DFT results

Ge on Y's site next to a vacancy of O in cubic Y2O3 [Ia-3] (in its lowest form at each charge) was studied in hybrid DFT (HSE06) (remark: not checked against measurements), where its formation enthalpy change ΔH_f of the defect (q = +1, E_F = E_VBM) at -1.5% hydrostatic volumetric strain equals -94 meV, its formation enthalpy change ΔH_f of the defect (q = +1, E_F = E_VBM) at +1.5% hydrostatic volumetric strain equals 75 meV, its formation energy shift for q = +1 at E_F = E_V under -2% in-plane biaxial strain on (001), energetically preferred orientation equals -177 meV, its formation energy shift for q = +1 at E_F = E_V under +2% in-plane biaxial strain on (001), energetically preferred orientation equals 32 meV, its change in defect formation energy at -1% strain under uniaxial stress along [110] for charge state +1, most favorable orientation, Fermi level at the VBM equals -55 meV and its change in defect formation energy at +1% strain under uniaxial stress along [110] for charge state +1, most favorable orientation, Fermi level at the VBM equals -12 meV.

SiI2* → SiI* + I* on Si-terminated HfSi(210) (b < c < a) was studied in RPBE//rev-vdW-DF2 (remark: not checked against measurements), where its reaction energy relative to isolated adsorbed species, without coadsorbate interactions equals -0.14 eV.

Within HSE06 on r²SCAN+rVV10 geometries, layered hexagonal phase of AlN containing magnesium at 16.7% and silicon at 16.7% of the cation sites, constrained to stay flat (film constrained in plane to the (0001) net of the wurtzite phase, equibiaxial strain 0%, alloy modeled by one Al32Mg8Si8N48 SQS) (remark: not checked against measurements) is found to have a relative energy (wurtzite film = 0) of 432.4 meV per formula unit.

Within ωB97M-V/SMD//B3LYP-D4, the aqueous cleavage of the In-O bond of In(OH)2(H2O)-OGa(OH)2(H2O) (a cluster model of an oxide of In, Ga, Zn or Sn, such as IGZO or ITO) by oxalic acid (3 added explicit waters, c(etchant) = 1 mol/L, via initial addition of the new group to the metal) (remark: this method missed its lab check; includes the metal's uptake of water; the metal may hold too few waters; forms with a further bridge, which can be much lower, were left out) is found to have a ΔG of the reactant complex vs. separated reactants (25 °C) of -71.3 kJ/mol, a Gibbs energy of activation for TS1 measured from the separated reactants (In-O formation and H transfer, 25 °C) of -12.3 kJ/mol, a ΔG for forming the first intermediate, with the bond unbroken and a new non-water ligand on the metal, from the separate reactants at 25 °C of -97.1 kJ/mol, a G_rel(TS2) at 25 °C (In–O bond making, isolated reactants = 0) of -59.8 kJ/mol and a Gibbs energy ΔG of the In–O bond-breaking transition state TS3 at 25 °C referenced to infinitely separated reactants of -62.8 kJ/mol.